Calculations on Ag4TiTe3S (No. 8) with WC (remark: doubtful: it includes the strain energy of another functional's geometry) yield an enthalpy of formation of -0.2 eV atom⁻¹.